crystal & system & method & remark & result \\
\hline
aqueous reaction H2O2 + H10OSi5 (SMILES O[SiH]1[SiH2][SiH2][SiH2][SiH2]1) → H2O + H10O2Si5 (SMILES O[SiH]1O[SiH2][SiH2][SiH2][SiH2]1) & undissociated molecules at 1 mol/L in pure water, no explicit solvent & PBE0-D3(BJ)/SMD//B3LYP-D4 & checked against only a few measurements & change in Gibbs energy on reaction at 25 °C -497.8 kJ/mol \\
aqueous reaction CH3COOH + Ga(OH)2(NHGa(OH)2(H2O))(H2O) → Ga(OH)2(OC(O)(CH3))(H2O) + Ga(OH)2(NH2)(H2O) & undissociated molecules at 1 mol/L in pure water, no explicit solvent & LC-ωPBE-D3(BJ)/SMD//B3LYP-D4 & checked against only a few measurements & change in Gibbs energy on reaction at 25 °C -26.1 kJ/mol \\
H₂O₂ + Nb(O)(OH)₂(NHNb(O)(OH)₂) → Nb(O)(OH)₂(NH₂) + Nb(O)(OH)₂(OOH) (in water) & undissociated molecules at 1 mol/L in pure water, no explicit solvent & LC-ωPBE-D3(BJ)/SMD//B3LYP-D4 & checked against only a few measurements & change in Gibbs energy on reaction at 25 °C -49.8 kJ/mol \\
H₂O + Si(OH)₃(CH₂Cl) reaction yielding CH₃Cl + Si(OH)₄ in water & undissociated molecules at 1 mol/L in pure water, no explicit solvent & LC-ωPBE-D3(BJ)/SMD//B3LYP-D4 & checked against only a few measurements & change in Gibbs energy on reaction at 25 °C -108.2 kJ/mol \\
NH₃ + SiH₂(GeH₃)₂ reaction yielding SiH₂(NH₂)(GeH₃) + GeH₄ in water & undissociated molecules at 1 mol/L in pure water, no explicit solvent & ωB97M-V/SMD//B3LYP-D4 & checked against only a few measurements & change in Gibbs energy on reaction at 25 °C -20.3 kJ/mol; electronic energy of reaction -11.3 kJ/mol \\
aqueous reaction H3PO4 + Sc(OH)2(NHSc(OH)2(H2O))(H2O) → Sc(OH)2(OP(O)(OH)2)(H2O) + Sc(OH)2(NH2)(H2O) & undissociated molecules at 1 mol/L in pure water, no explicit solvent & r²SCAN-D4/SMD//B3LYP-D4 & checked against only a few measurements & change in Gibbs energy on reaction at 25 °C -105.3 kJ/mol \\
the aqueous reaction Si(OH)2(CH3)(OSi(OH)3) + H3PO4 → Si(OH)2(CH3)(OP(O)(OH)2) + Si(OH)4 & undissociated molecules at 1 mol/L in pure water, no explicit solvent & PBE0-D3(BJ)/SMD//B3LYP-D4 & checked against only a few measurements & change in Gibbs energy on reaction at 25 °C 4.4 kJ/mol \\
the aqueous reaction H2O2 + SiH2(OH)(SiH2OH) → H2O + SiH2(OH)(OSiH2OH) & undissociated molecules at 1 mol/L in pure water, no explicit solvent & ωB97M-V/C-PCM//B3LYP-D4 & checked against only a few measurements & change in Gibbs energy on reaction at 25 °C -573.0 kJ/mol \\
aqueous reaction HOOCCOOH + Al(OH)2(OAl(OH)2(H2O))(H2O) → Al(OH)2(OC(O)(C(O)(OH)))(H2O) + Al(OH)3(H2O) & undissociated molecules at 1 mol/L in pure water, no explicit solvent & ωB97M-V/C-PCM//B3LYP-D4 & checked against only a few measurements & change in Gibbs energy on reaction at 25 °C 20.9 kJ/mol \\
the aqueous reaction HF + Si(OH)(SiH3)3 → SiF(SiH3)3 + H2O & undissociated molecules at 1 mol/L in pure water, no explicit solvent & LC-ωPBE-D3(BJ)/SMD//B3LYP-D4 & checked against only a few measurements; the continuum hydrates HF too weakly & change in Gibbs energy on reaction at 25 °C -29.7 kJ/mol \\
HF + Si(OH)₃(OB(OH)₂) → B(OH)₃ + SiF(OH)₃ (in water) & undissociated molecules at 1 mol/L in pure water, no explicit solvent & ωB97M-V/C-PCM//B3LYP-D4 & ωB97M-V favors borates' fluorination far too much, to judge by measurements & change in Gibbs energy on reaction at 25 °C -41.3 kJ/mol \\
aqueous reaction HOOCCOOH + Zn(OH)(OIn(OH)2(H2O))(H2O)2 → Zn(OH)(OC(O)(C(O)(OH)))(H2O)2 + In(OH)3(H2O) & undissociated molecules at 1 mol/L in pure water, no explicit solvent & ωB97M-V/C-PCM//B3LYP-D4 & checked against only a few measurements & change in Gibbs energy on reaction at 25 °C 21.5 kJ/mol \\
the aqueous reaction HF + Si(OH)(GeH3)(SiH3)2 → SiF(OH)(SiH3)2 + GeH4 & undissociated molecules at 1 mol/L in pure water, no explicit solvent & ωB97M-V/SMD//B3LYP-D4 & checked against only a few measurements; the continuum hydrates HF too weakly & change in Gibbs energy on reaction at 25 °C -116.8 kJ/mol; electronic energy of reaction -108.2 kJ/mol \\
H₂O + SiH(SiH₃)₂(SiH₂OH) reaction yielding SiH₂(OH)₂ + SiH₂(SiH₃)₂ in water & undissociated molecules at 1 mol/L in pure water, no explicit solvent & DLPNO-CCSD(T)/CBS//B3LYP-D4 plus ωB97M-V/SMD solvation & checked against only a few measurements & change in Gibbs energy on reaction at 25 °C -104.7 kJ/mol \\
HF(aq) + Zn(OH)(OGa(OH)₂(H₂O))(H₂O)₂(aq) → GaF(OH)₂(H₂O)(aq) + Zn(OH)₂(H₂O)₂(aq) & undissociated molecules at 1 mol/L in pure water, no explicit solvent & ωB97M-V/SMD//B3LYP-D4 & checked against only a few measurements; the continuum hydrates HF too weakly & change in Gibbs energy on reaction at 25 °C 22.8 kJ/mol; electronic energy of reaction 54.6 kJ/mol \\
the aqueous reaction HF + Ge(OH)3(NH2) → NH3 + GeF(OH)3 & undissociated molecules at 1 mol/L in pure water, no explicit solvent & LC-ωPBE-D3(BJ)/SMD//B3LYP-D4 & checked against only a few measurements; the continuum hydrates HF too weakly & change in Gibbs energy on reaction at 25 °C -41.8 kJ/mol \\